First-principles data

Task: estimate the SevenNet-l3i5 (machine-learned potential) result for orthorhombic ZnAlAsO in #29.
Answer: min. optical phonon freq. at Γ (imag. as negative) 67.67 cm-1

Q: What does PBEsol give for monoclinic ordered Sn0.5Si2.5N4 in #6?
A: The hole effective mass mh* harmonically averaged over directions is 1.263 m_e, the arithmetic mean of the Voigt and Reuss shear moduli is 87.84 GPa, the Hill-averaged Young's modulus is 227.1 GPa, the highest Gamma-point phonon wavenumber of the calculated cell is 1070 cm-1, the ΔE_mix vs. P63/m Si3N4 and P63/m Sn3N4 is 89.03 meV/atom and the Hill-averaged Poisson ratio is 0.293.

Q: What does PBEsol give for orthorhombic NbV2C in #63 (remark: without LO-TO splitting)?
A: The highest-frequency Γ mode without LO–TO splitting is 574 cm-1.

Q: What does PBEsol give for tetragonal NbBiO5 in #85 (remark: doubtful: the gap is so narrow that the bands may be inverted)?
A: The hole effective mass mh* harmonically averaged over directions is 2.880 m_e.

Q: What does r2SCAN give for cubic PdAg7 in #225 (cell parameters taken from PdZn7)?
A: The average nearest-neighbour interatomic distance is 2.699 angstrom and the average of the 12 shortest interatomic distances from the Ag site is 2.699 angstrom.

Q: What does HSE06 give for monoclinic Cd2Ge2AsP3 in #5 (-1% uniaxial strain parallel to [100])?
A: The calculated direct gap Eg,dir is 1.365 eV, the strain energy per atom is 0.587 meV/atom and the uniaxial stress σ (positive in tension) is -0.805 GPa.

Task: estimate the PBEsol result for tetragonal MgBe2ZnSe4 in #111.
Answer: conduction-band effective mass 0.21 m_e

Task: estimate the r2SCAN+rVV10 result for orthorhombic Ga5N4As in #44.
Answer: volume per atom 13 Å³/atom

Task: estimate the r2SCAN result for monoclinic Sc2GaAlN4 in #10 (+2% uniaxial strain parallel to [100]).
Answer: unit-cell parameter a 5.358 angstrom, cell parameter along the b axis 3.058 angstrom, c-axis length 5.366 angstrom, ρ 4.909 g cm⁻³, average nearest-neighbour interatomic distance 2.130 angstrom and smallest first-neighbour distance of scandium 2.196 angstrom

Task: estimate the PBEsol result for InAlAsSb in Pmm2 (-3.6% biaxial strain in the (100) plane, other dimensions held).
Answer: strain energy per atom 33.56 meV/atom and direction-averaged in-plane stress σip (positive for tension) -5.482 GPa

Q: What does HSE06 give for orthorhombic Cs4Cu2AuAg in #25 (remark: doubtful: it relaxed to a cell whose proportions differ from the given one's by over 8%)?
A: The formation energy per atom is 0.1 eV/atom.

Q: What does r2SCAN give for trigonal Sn2Si3C4Ge in #156?
A: The volume per atom is 15 Å³/atom.

Task: estimate the PET-OMat-S (machine-learned potential) result for MgGeSe2 in R-3m.
Answer: volume per atom 22 Å³/atom

Q: What does PBEsol give for trigonal Hg2Zn4S3Se3 in #156 (-1% uniaxial strain parallel to [0001])?
A: The volume per atom is 23 Å³/atom.

Q: What does r2SCAN give for monoclinic In3AlGaSb5 in #8?
A: The hole effective mass mh* harmonically averaged over directions is 0.068 m_e, the highest Gamma-point phonon wavenumber of the calculated cell is 302.2 cm-1 and the ΔE_mix vs. Cm In3Ga2Sb5 and Cm In3Al2Sb5 is 0.442 meV/atom.

Q: What does PBEsol give for rhombohedral AgSn2Sb in #160?
A: The Debye temperature (elastic) is 140.3 K.